SbAs3Ag4Se8 (R-3m) was studied in r2SCAN+D3(BJ) (remark: doubtful: the cell and its end members may not have kept one structure), where its energy of mixing from SbAgSe2 and AsAgSe2 in the R-3m structure equals 9.090 meV/atom.
Sb$_3$AsAg$_4$Se$_8$ (R$\bar{3}$m) was studied in DFT (LDA) (remark: doubtful: it includes the strain energy of another functional's geometry), where its energy of mixing from SbAgSe2 and AsAgSe2 in the R-3m structure equals 7.685 meV/atom.